{"formula": "RbWF6", "sg": "No. 2", "xc": "r²SCAN+U", "conduction-band density-of-states effective mass [mₑ]": 8.5, "effective DOS Nc (T = 300 K) [per cm³]": 6.2e+20, "separation between the lowest conduction band and the next one of the same spin [eV]": 0.01, "opposite-spin CB edge relative to the overall CB minimum [eV]": 0.48, "valence-band hole effective mass [mₑ]": 23, "effective hole mass for density of states calculations [mₑ]": 11}
{"formula": "TbAsO4", "sg": "No. 141", "xc": "r2SCAN", "conduction-band density-of-states effective mass [mₑ]": 0.46, "effective DOS Nc (T = 300 K) [per cm³]": 7.9e+18, "energy of the next conduction band above the lowest one [eV]": 1.90, "valence-band hole effective mass [mₑ]": 3.1, "effective hole mass for density of states calculations [mₑ]": 6.0, "effective density of states at the valence band edge at 300 K [per cm³]": 3.6e+20}